DFT results

## tetragonal RhZrMg (P4/nmm, tetragonal), (100) facet, 13.0 Å film
DFT-HSE06 results
D(E) averaged from about 0.2 eV below to about 0.2 eV above E$_{F}$: 0.420 states/eV per atom